Computed values

Task: estimate the ωB97X-D3(BJ) result for the product complex for the gas-phase abstraction reaction MoF₅ + CH₃ → MoF₄ + CH₃F (triplet multiplicity).
Answer: entropy difference ΔS vs. free reactants (298 K, 1 bar) -126.4 J/(mol K), Hirshfeld group charge Q of the atoms originating from the first reactant -0.24 e and sum of atomic spin populations over the first reactant 1.99